{"compound": "FeB-type TiSi", "space_group": "Pnma", "system": "(001) surface, 9.9 Å film", "method": "rev-vdW-DF2", "workfunction [eV]": 4.31}